Simulation summary

| Crystal | Case | Method | Calculated minimum direct energy gap [eV] | lab value |
|---|---|---|---|---|
| t-Te | r2SCAN+rVV10 optimized structure | HSE06 with spin-orbit coupling | 0.38 | band gap 0.33 eV |